First-principles data

| Crystal | Symmetry | Case | Theory | a_iso(¹⁴N) [MHz] | Nitrogen-14 anisotropic hyperfine parameter (A∥ − a)/2 [MHz] | ¹⁴N quadrupole coupling constant e²qQ/h [MHz] | Quadrupolar asymmetry parameter ηQ | Atomic spin population (Voronoi partitioning) [electrons] | Spin-up minus spin-down s occupation in the atom's PAW sphere [electrons] |
|---|---|---|---|---|---|---|---|---|---|
| wurtzite aluminium nitride | P6_3mc | Sc_Al–Ca_Al, charge +1, spin 1, about Cs symmetry, nucleus: N with 3 Al at 1.90 to 1.94 Å and 1 Ca at 2.22 Å, with the most spin, mean of 2 alike | HSE06 | 11.6 | 17.9 | 5.20 | 0.02 | 0.755 | 0.018 |